Ti2Ge (space group I4/mmm), (001) surface, 7.1 Å film; TM (remark: doubtful: it includes the strain energy of another functional's geometry); surface energy 1.88 J/m2
(1 0 0) SrCu2AsSb surface (space group P4/nmm), 8.8 Å thick layer; r2SCAN (remark: doubtful); density of states within about 0.2 eV of the Fermi level 0.476 states/eV per atom
BaAg3Te3 (space group R-3), Se substituting for Te, 1 of 12 replaced; MACE-MPA-0 (machine-learned potential); substitution energy -0.19 eV
(1 0 0) Nb2WMo4 surface (space group Fmm2), 4.7 Å thick layer; PBEsol; density of states within about 0.2 eV of the Fermi level 0.912 states/eV per atom